DFT results

Q: What does optB88-vdW//r2SCAN+rVV10 give for the reaction Ru(EtCp)2 → C14H17Ru* + H* (by C-H scission; Ru(EtCp)2 = bis(ethylcyclopentadienyl)ruthenium) at a full inhibitor layer of bis(dimethylamino)dimethylsilane (bound by SiMe2(NMe2)2 → SiC6H17N2* + ½ H2; 2.0 per nm²) on bare Mo(110) (1.54 nm² cell) (remark: not checked against measurements; an unconfirmed saddle; the inhibitors move aside, over an unknown barrier)?
A: The TS energy relative to separated reactants is 0.23 eV, the energy barrier with respect to the adsorbed state is 1.23 eV and the change in transition-state energy due to the inhibitor (inhibited − uninhibited, most favorable site on each) is 2.72 eV.

Q: What does ωB97M-V//r2SCAN+rVV10 give for the reaction [C5H7O2]* + Mo(CO)6 → [C5H7O2]Mo(CO)5* + CO at a full inhibitor layer of acetylacetone (enol) (bound by Hacac + NH2* → C5H7O2* + NH3; 3.4 per nm²), less one molecule per cell, on a-Si₃N₄ with an areal density of 4.3 per nm² for NH₂ and 4.3 per nm² for NH (1.16 nm² supercell) (remark: not checked against measurements; an unconfirmed saddle; its edge-sharing tetrahedra may be unusually reactive; one patch of a glass that a learned potential made; the slab has a lower form)?
A: The TS energy relative to separated reactants is 0.64 eV and the energy barrier with respect to the adsorbed state is 1.36 eV.

Q: What does r2SCAN on r2SCAN+rVV10 geometries give for the reaction Zr-O + H2O → Zr-OH + H-O of one molecule with one Zr-O bond in amorphous ZrO2 (mean over 3 typical bonds) (remark: barely checked against measurements; a learned potential made the glass; probably about 0.2 eV too low, to judge by coupled cluster on molecules; the search is unsure in glasses with a metal; at some sites the attacked bond doesn't fully break)?
A: The TS energy (relative to the isolated molecule and bare glass) is 1.84 eV.

Q: What does rev-vdW-DF2 on r2SCAN+rVV10 geometries give for the reaction Si-OH + HCl → Si-Cl + H2O of one molecule with one Si-OH bond in amorphous SiO₂ network averaging 1/6 OH group per Si atom (model stoichiometry Si₃₆O₇₅H₆) (single site chosen for a low-energy product: bond length 1.62 Å, Si under attack bound to 4 O, departing O bound to 1 H and 1 Si with a bond angle of 124°) (remark: barely checked against measurements; the glass is a bond-switching model; probably about 0.2 eV too low, to judge by coupled cluster on molecules)?
A: The TS energy (relative to the isolated molecule and bare glass) is 0.84 eV and the activation energy relative to the molecule's lowest-energy state next to the bond is 0.99 eV.

Q: What does optB88-vdW//r2SCAN+rVV10 give for the reaction O-H* + Ru(EtCp)2 → O-Ru(EtCp)* + EtCpH (Ru(EtCp)2 = bis(ethylcyclopentadienyl)ruthenium) at a full inhibitor layer of acetylacetone (enol) (bound by Hacac + OH* → C5H7O2* + H2O; 2.8 per nm²) on wurtzite CoO(0001) with 5.7 bridging OH per nm² (a model of cobalt's native oxide) (1.40 nm² cell) (remark: not checked against measurements; a higher saddle may lie on the way; an unconfirmed saddle; other bonds change too; this method nearly closes the oxide's gap)?
A: The TS energy relative to separated reactants is 2.92 eV, the energy barrier with respect to the adsorbed state is 3.93 eV and the change in transition-state energy due to the inhibitor (inhibited − uninhibited, most favorable site on each) is 2.29 eV.

Q: What does r2SCAN+rVV10 give for the reaction Si-H + CH3OH → Si-OCH3 + H2 of one molecule with one Si-H bond in a-SiCN:H with 39 at.% H (modeled as Si₃₆N₂₂C₂₈H₅₄) (site-averaged over 3 representative bonds) (remark: barely checked against measurements; the glass is a bond-switching model; probably about 0.2 eV too low, to judge by coupled cluster on molecules)?
A: The TS energy (relative to the isolated molecule and bare glass) is 1.36 eV and the activation energy relative to the molecule's lowest-energy state next to the bond is 1.95 eV.

Q: What does r2SCAN+rVV10 give for the reaction Ru(EtCp)2 → C14H17Ru* + H* (by C-H scission; Ru(EtCp)2 = bis(ethylcyclopentadienyl)ruthenium) at a full inhibitor layer of butanethiol (bound by BuSH → C4H9S* + ½ H2; 6.1 per nm²) on bare Cu(111) (1.48 nm² cell) (remark: not checked against measurements; a surface atom is drawn up, over an unknown barrier; from a constrained structure, not a true saddle)?
A: The TS energy relative to separated reactants is 3.06 eV, the energy barrier with respect to the adsorbed state is 3.50 eV and the change in transition-state energy due to the inhibitor (inhibited − uninhibited, most favorable site on each) is 3.10 eV.

Task: estimate the r2SCAN+rVV10 result for the reaction Si-O + HF → Si-F + H-O of one molecule with one Si-O bond in borophosphosilicate glass (BPSG) with 3 B and 2 P atoms per 14 Si atoms (Si₂₈B₆P₄O₇₅ cell) (attack on Si bonded to 4 O, cleaving one typical 1.61 Å bond to O that bridges 2 Si at 150°) (remark: barely checked against measurements; the glass is a bond-switching model; probably about 0.2 eV too low, to judge by coupled cluster on molecules).
Answer: TS energy (relative to the isolated molecule and bare glass) 0.97 eV and activation energy relative to the molecule's lowest-energy state next to the bond 1.42 eV

Task: estimate the rev-vdW-DF2 on r2SCAN+rVV10 geometries result for the reaction Si-O + HCl → Si-Cl + H-O of one molecule with one Si-O bond in vitreous SiO₂ (lowest identified by screening such bonds) (remark: barely checked against measurements; a learned potential made the glass; probably about 0.2 eV too low, to judge by coupled cluster on molecules; a higher saddle may lie on the way).
Answer: TS energy (relative to the isolated molecule and bare glass) 0.58 eV

Task: estimate the rev-vdW-DF2//r2SCAN+rVV10 result for the reaction HfCp(NMe2)3 → C11H22HfN3* + H* (by C-H scission; HfCp(NMe2)3 = (cyclopentadienyl)tris(dimethylamido)hafnium) at a full inhibitor layer of ethanethiol (bound by EtSH → C2H5S* + ½ H2; 6.3 per nm²) on pristine Ru(0001) (1.57 nm² supercell) (remark: not checked against measurements; an unconfirmed saddle).
Answer: TS energy relative to separated reactants 2.36 eV, energy barrier with respect to the adsorbed state 2.90 eV and change in transition-state energy due to the inhibitor (inhibited − uninhibited, most favorable site on each) 4.69 eV

Q: What does rev-vdW-DF2//r2SCAN+rVV10 give for the reaction Ru(tmm)(CO)2* + H2 → Ru(tmm)(CO)(H2)* + CO on AlN(0001), with NH2 on three in four of the top Al atoms and NH3 on the rest, carrying the product of Ru(tmm)(CO)3 → Ru(tmm)(CO)2* + CO (1.00 nm² supercell) (remark: not checked against measurements; the polar slab has an unscreened field; the precursor's own reaction is doubtful; the reference surface relaxed to a lower form)?
A: The TS energy relative to separated reactants is 2.06 eV, the reaction energy to the adsorbed products, relative to the separated reactants is 1.35 eV, the overall reaction energy, separated reactants to separated products is 1.52 eV and the desorption energy of the gaseous by-product is 0.17 eV.

Q: What does HSE06-D3(BJ)//r2SCAN+rVV10 give for the reaction [C4H9O3P]H* + Hf(NMe2)4 → [C4H9O3P]Hf(NMe2)3* + HNMe2 (Hf(NMe2)4 = tetrakis(dimethylamido)hafnium) at a full inhibitor layer of butylphosphonic acid (bound by BuPO3H2 + OH* → PC4H10O3* + H2O; 5.4 per nm²) on amorphous Al₂O₃ with 7.2 OH per 100 Å² of surface (1.11 nm² supercell) (remark: not checked against measurements; one patch of a glass that a learned potential made; the reference layer relaxed to a lower form; the slab has a lower form; the top may be a constrained point on the way into the layer)?
A: The TS energy relative to separated reactants is 0.40 eV.

Task: estimate the r2SCAN+rVV10 result for the reaction Hf(NMe2)4 → C8H23HfN4* + H* (by C-H scission; Hf(NMe2)4 = tetrakis(dimethylamido)hafnium) at a full inhibitor layer of chlorotrimethylsilane (bound by SiMe3Cl → SiC3H9* + Cl*; 2.0 per nm²) on pristine W(110) (1.48 nm² supercell) (remark: not checked against measurements; the inhibitors move aside, over an unknown barrier).
Answer: TS energy relative to separated reactants -0.01 eV, energy barrier with respect to the adsorbed state 0.94 eV and change in transition-state energy due to the inhibitor (inhibited − uninhibited, most favorable site on each) 3.61 eV

Q: What does r2SCAN+rVV10 give for the reaction O-H* + HfCp(NMe2)3 → O-Hf(C5H5)(NMe2)2* + HNMe2 (HfCp(NMe2)3 = (cyclopentadienyl)tris(dimethylamido)hafnium) at a full inhibitor layer of 1,3-dimethylimidazol-2-ylidene (bound by IMe + H* → C5H9N2*; 0.8 per nm²) on amorphous HfO2 with 6.7 OH per nm² (1.19 nm² cell) (remark: not checked against measurements; one patch of a glass that a learned potential made; the top may be a constrained point on the way into the layer)?
A: The TS energy relative to separated reactants is -1.00 eV and the change in transition-state energy due to the inhibitor (inhibited − uninhibited, most favorable site on each) is 0.73 eV.

Task: estimate the r2SCAN+rVV10 result for the reaction [C4H7O]* + Ru(EtCp)2 → EtCp* + [C4H7O]Ru(EtCp)* (Ru(EtCp)2 = bis(ethylcyclopentadienyl)ruthenium) at a full inhibitor layer of butanal (bound by butanal → C4H7O* + ½ H2; 5.6 per nm²) on TiN (100), bare (1.78 nm² supercell) (remark: not checked against measurements; a structure isn't fully relaxed; from a constrained structure, not a true saddle).
Answer: TS energy relative to separated reactants 6.87 eV and energy barrier with respect to the adsorbed state 7.71 eV

Task: estimate the rev-vdW-DF2//r2SCAN+rVV10 result for the reaction MoO2Cl2 → MoOCl2* + O* at a full inhibitor layer of acetylacetone (enol) (bound by Hacac → C5H7O2* + ½ H2; 2.7 per nm²) on pristine Co(0001) (1.47 nm² supercell) (remark: not checked against measurements; the inhibitors move aside, over an unknown barrier; the top may be a constrained point on the way into the layer).
Answer: TS energy relative to separated reactants 0.46 eV and change in transition-state energy due to the inhibitor (inhibited − uninhibited, most favorable site on each) 1.92 eV